HSE06 on r²SCAN geometries predicts that an O atom (bonded to 2 In and 2 Zn; 3.33 Å from the defect) at an O vacancy (charge +2; the missing O was bonded to 1 In, 1 Ga and 1 Zn; nearest metals Zn at 2.0 Å, Ga at 2.3 Å, In at 2.5 Å, Ga at 3.1 Å and Ga at 3.3 Å) in amorphous InGaZnO4 (remark: such values missed their lab check; a learned potential made the glass; the sign means little, as η is near 1) has a quadrupole coupling C_Q of ¹⁷O of -1.87 MHz.
DFT-PBEsol predicts that Vac_{Nb} in body-centered cubic Nb (in the lowest-energy configuration along its migration path) (remark: this method missed its lab check) has an isotropic principal value of the elastic dipole (positive if it expands the crystal) of -8.7 eV.
harmonic transition-state theory on rev-vdW-DF2 predicts that the surface reaction cyclo[CH(SiI2)CHCHCHCH]* → cyclo[CH(SiI)CHCHCHCH]* + I* over the Si-terminated (10-12) plane of NbSi2 (remark: this method missed its lab check on barriers) has a log10 of the backward rate constant in s⁻¹ (300 °C, per site at unit coverages) of 8.6.
r²SCAN with HSE06 band edges predicts that Mg_{B} in cubic BAs (Δμi = 0 for all elements, relative to the elemental phases) (remark: not checked against measurements) has a formation energy with Fermi level in mid gap of 2.46 eV and a most stable charge with Fermi level in mid gap of -1 e.